DFT results

r²SCAN predicts that VCr4Al in P4/mmm has a 11 component of the elastic stiffness tensor in Voigt notation of 242 GPa, a 12 component of the elastic stiffness tensor in Voigt notation of 65.8 GPa, a 13 component of the elastic stiffness tensor in Voigt notation of 48.4 GPa, a 33 component of the elastic stiffness tensor in Voigt notation of 229 GPa, a 44 component of the elastic stiffness tensor in Voigt notation of 97.2 GPa and a 66 component of the elastic stiffness tensor in Voigt notation of 97.3 GPa.
r2SCAN+U predicts that low-temperature 2H-BaMnO3 has a 11 component of the elastic stiffness tensor in Voigt notation of 154 GPa, a 12 component of the elastic stiffness tensor in Voigt notation of 57.9 GPa, a 13 component of the elastic stiffness tensor in Voigt notation of 12.9 GPa, a 33 component of the elastic stiffness tensor in Voigt notation of 200 GPa and a 44 component of the elastic stiffness tensor in Voigt notation of 13.4 GPa.
r²SCAN predicts that tetragonal YCo4B4 in P4_2/n, No. 86 has a 11 component of the elastic stiffness tensor in Voigt notation of 362 GPa, a 12 component of the elastic stiffness tensor in Voigt notation of 165 GPa, a 13 component of the elastic stiffness tensor in Voigt notation of 120 GPa, a 33 component of the elastic stiffness tensor in Voigt notation of 487 GPa, a 44 component of the elastic stiffness tensor in Voigt notation of 112 GPa and a 66 component of the elastic stiffness tensor in Voigt notation of 142 GPa.
r²SCAN predicts that triclinic K3Ge(OH)S3·H2O in P-1, No. 2 has a 24 component of the elastic stiffness tensor in Voigt notation of -3.4 GPa, a 25 component of the elastic stiffness tensor in Voigt notation of 1.3 GPa, a 26 component of the elastic stiffness tensor in Voigt notation of 1.4 GPa, a 34 component of the elastic stiffness tensor in Voigt notation of 2.8 GPa, a 35 component of the elastic stiffness tensor in Voigt notation of -0.1 GPa and a 36 component of the elastic stiffness tensor in Voigt notation of -0.1 GPa.
r²SCAN predicts that TiIr2Pt in P4/mmm has a 11 component of the elastic stiffness tensor in Voigt notation of 502 GPa, a 12 component of the elastic stiffness tensor in Voigt notation of 189 GPa, a 13 component of the elastic stiffness tensor in Voigt notation of 218 GPa, a 33 component of the elastic stiffness tensor in Voigt notation of 478 GPa, a 44 component of the elastic stiffness tensor in Voigt notation of 237 GPa and a 66 component of the elastic stiffness tensor in Voigt notation of 226 GPa.
r2SCAN+rVV10 gives Ba3In2As4 in Pnnm a 11 component of the elastic stiffness tensor in Voigt notation of 40.9 GPa, a 12 component of the elastic stiffness tensor in Voigt notation of 28.5 GPa, a 13 component of the elastic stiffness tensor in Voigt notation of 27.1 GPa, a 22 component of the elastic stiffness tensor in Voigt notation of 80.2 GPa, a 23 component of the elastic stiffness tensor in Voigt notation of 32.8 GPa and a 33 component of the elastic stiffness tensor in Voigt notation of 82.9 GPa.
r2SCAN+U predicts that orthorhombic LiMnCrO4 in Imma, No. 74 has a 11 component of the elastic stiffness tensor in Voigt notation of 282 GPa, a 12 component of the elastic stiffness tensor in Voigt notation of 68.4 GPa, a 13 component of the elastic stiffness tensor in Voigt notation of 97.5 GPa, a 22 component of the elastic stiffness tensor in Voigt notation of 224 GPa, a 23 component of the elastic stiffness tensor in Voigt notation of 107 GPa and a 33 component of the elastic stiffness tensor in Voigt notation of 222 GPa.
r²SCAN gives MgMn3Fe3P4 in P-6m2 a 11 component of the elastic stiffness tensor in Voigt notation of 315 GPa, a 12 component of the elastic stiffness tensor in Voigt notation of 124 GPa, a 13 component of the elastic stiffness tensor in Voigt notation of 113 GPa, a 33 component of the elastic stiffness tensor in Voigt notation of 244 GPa and a 44 component of the elastic stiffness tensor in Voigt notation of 99.1 GPa.